Calculated properties

* IrBiO4 (P21/c): r²SCAN+D3(BJ) density of states within about 0.4 eV of the Fermi level 0.530 states/eV per atom
* HfMoSb (I4/mmm), rhenium substituting for molybdenum, 10% Re: OFR2 density of states within about 0.4 eV of the Fermi level 0.389 states/eV per atom
* MnIn2SnO6 (R-3), neutral Cu interstitial, 30-atom cell: DFT-HSE06 (remark: not the ground state) density of states within about 0.4 eV of the Fermi level 0.042 states/eV per atom, spin polarisation near the Fermi level -4.41 %, net spin moment of the cell 15.02 μB, largest spin moment on one atom 4.461 μB
* YbNi4B (P6/mmm), palladium substituting for nickel (6-fold site), 1 in 24: SOGGA (remark: 4f moments left out) density of states within about 0.4 eV of the Fermi level 0.800 states/eV per atom, net spin moment of the cell 0.001 μB, largest spin moment on one atom 0.000 μB